Computed values

zinc-blende Si$_{0.5}$Ge$_{0.5}$, carbon on the silicon site neighboring an interstitial hydrogen atom, an ordered alloy, charge 0, spin 1/2, about C3v symmetry, nucleus: Si with 4 Ge at 2.39 to 2.40 Å, 5.81 Å from the atom with the most spin, mean of 3 alike
functional: DD-PBE0 on HSE06 geometries
Voronoi atomic spin population ρ: 0.026 electrons

Cl dopant at the O site of amorphous In-Zn-O with cation ratio In:Zn = 1:1, parent site O, CN = 4: Zn 1.93 Å, In 2.11 Å, In 2.13 Å, In 2.62 Å, Fermi level: CBM, references: ½Cl$_2$, ½O$_2$
functional: HISS
remark: a learned potential made the glass; not checked against measurements; one site in one model; includes a lasting rearrangement of the glass
formation energy in charge state +1: 0.68 eV

the 180° domain wall on (10-10) in wurtzite Ga0.935Sc0.065N, the zigzag inversion boundary IDB*, one random arrangement of 216 sites
functional: LDA on r2SCAN+rVV10 geometries
remark: not checked against measurements
DW energy: 312 mJ/m²
mean domain-wall motion barrier (rigid planar wall, one step): 535 mJ/m²

Mn adatom on a free-standing 1T-ZrS$_2$ monolayer containing a single top-layer S vacancy
functional: HSE06+rVV10 on r2SCAN+rVV10 geometries
remark: the same calculation in r2SCAN+rVV10 missed its lab check
relative energy of the permeation transition state (reference: isolated atom): -0.42 eV
energy at the through-sheet saddle point with respect to an adatom on the defect-free sheet: 1.91 eV

hydroxylated MgO(111), with 13.1 bridging OH per nm², band of the umbrella of CH3 bonded to Si (3 modes per cell) at the reacting site after the step O-H* + SiMe3(NMe2) → O-SiMe3* + HNMe2, 0.9 nm² supercell
functional: rev-vdW-DF2
remark: not checked against measurements; the product may have lower forms
IR band intensity per simulation cell (electric field along the surface normal): 25 km/mol

AlF$_2$I on the Al/Rh-terminated (110) surface of RhAl
functional: rev-vdW-DF2
remark: this method missed its lab check on binding energies; a pose with a barely broken bond is lower; some starts fell apart, so it may be short-lived
free energy of adsorption with harmonic vibrational contributions at 200 °C and 10 Pa: -0.66 eV
free energy of adsorption with harmonic vibrational contributions at 300 °C and 10 Pa: -0.38 eV
free energy of adsorption with harmonic vibrational contributions at 400 °C and 10 Pa: -0.11 eV

a-SiO$_2$ slab with 4.1 surface OH per nm², HfI4 adsorbed on a full inhibitor layer of butylphosphonic acid (bound by BuPO3H2 + OH* → PC4H10O3* + H2O; 3.4 per nm²), 1.45 nm² surface unit cell
functional: transition-state theory on rev-vdW-DF2//r2SCAN+rVV10
remark: not checked against measurements; one patch of a glass that a learned potential made; the slab has a lower form; with estimated vibrations
Arrhenius activation energy for molecular desorption (250 °C): 1.22 eV
log10(k$_{des}$/s⁻¹) for molecular desorption at 150 °C: 3.4
log10(k$_{des}$/s⁻¹) for molecular desorption at 250 °C: 6.2
log10(k$_{des}$/s⁻¹) for molecular desorption at 350 °C: 8.1

zinc-blende SiC, molybdenum on the silicon site, defects of charge +2 at 1 × 10²⁰ cm⁻³, no scattering by free electrons or holes
functional: r2SCAN + T-matrix and Boltzmann transport
remark: this method missed its lab check on dopants that give free carriers; the defect's scattering is probably a little low; may not be converged in the phonon mesh
lattice thermal conductivity κ$_L$ at 200 K: 281 W/(m K)
lattice thermal conductivity κ$_L$ at 400 K: 162 W/(m K)
lattice thermal conductivity κ$_L$ at 600 K: 118 W/(m K)